Computed values

Crystal & Case & Functional & Remark & Result \\
\hline
α-AlF3(01-12) with a single AlF3 ad-unit & added Al atom (originally bonded to 5 F) carrying 3 acnac (the surface has 3 F fewer; acnac = 4-iminopent-2-en-2-olate), 1.92 nm² surface cell & r²SCAN+rVV10 & a state may be metastable; crowded by its periodic images & net Bader charge on the Al atom 2.60 e; total ligand charge from Bader analysis -2.42 e; outward relaxation of the Al atom 0.74 angstrom; shortest bond length between the Al atom and the surface 1.81 angstrom; residual coordination number of the Al atom to the surface 1 \\
H-covered diamond(001)-2×1 & neutral Al atom on C's site, 1.01 nm² cell & r²SCAN+rVV10 & includes a rearrangement of the surface & Al Bader charge, top atomic layer 2.31 e; Bader charge of the Al atom (in the third atomic layer (under a dimer row)) 2.43 e \\